First-principles data

compound & symmetry & functional & gap slope with pressure [meV/GPa] & calculated gap slope with log volume [eV] & calculated least direct gap slope with log volume [eV] & hydrostatic bulk modulus [GPa] \\
\hline
ordered Ba0.2Sr0.8Te & I4/mmm & r²SCAN+rVV10 & -69.2 & 2.46 & 2.44 & 35.5 \\
La2WO6 & P2/c & DFT (r2SCAN) & -1.4 & 0.18 & -0.02 & 129 \\